{"formula": "PbB2SeS3", "sg": "C2, no. 5", "xc": "CAM-B3LYP", "remark": "doubtful: it includes the strain energy of another functional's geometry", "mixing energy relative to PbB2Se4 and PbB2S4 in the I422 structure [meV/atom]": 3.837}